Simulation summary

CsBa2PI2 (space group P-6m2)
functional: LDA
remark: doubtful: differences from other cells or methods may come from unequal k-meshes, smearings or other settings
static dielectric constant κ: 10.6

GaAlN2 (space group P3m1)
functional: PBE
static dielectric constant κ: 9.8

ScAlN2 (space group Pna2_1), under biaxial strain of -2.25% in the (100) plane
functional: r²SCAN
static dielectric constant κ: 12.2

MgZnO2 (space group P3m1), at 2.5 GPa
functional: PBEsol
static dielectric constant κ: 7.4

gallium phosphide (GaP)
functional: PBE
static dielectric constant κ: 12.9
experiment: static permittivity 11.1 (zincblende, 300 K)

Ga5AlP4As2 (space group Cm)
functional: PBEsol
remark: doubtful
static dielectric constant κ: 13.0

WMoS3Se (space group P3m1), uniaxial strain ε = -3% along [0001]
functional: PBE+D3(BJ)
remark: doubtful
static dielectric constant κ: 13.7

AlPO4 (space group I-4), +1% biaxial strain in the (001) plane
functional: r²SCAN
static dielectric constant κ: 3.6
experiment: unstrained AlPO4 (phase not stated): static permittivity 3 (microwave dielectric ceramic)

osmium diantimonide (OsSb2) (space group Pnnm)
functional: PBE
remark: doubtful
static dielectric constant κ: 35.7

Na3OI (space group Pm-3m), -2.4% biaxial strain in the (001) plane
functional: PBE
static dielectric constant κ: 8.0

CaTiO3 (space group P4mm)
functional: r²SCAN+D3(BJ)-ATM
static dielectric constant κ: 52.8
experiment: CaTiO3 (perovskite, Pnma): static permittivity 165 (298 K)

zinc-blende boron phosphide (space group F-43m), [111] axis strained by -4.5%, remaining dimensions unchanged
functional: PBEsol
static dielectric constant κ: 9.6
experiment: unstrained BP (cubic, F-43m): static permittivity 11 (298 K)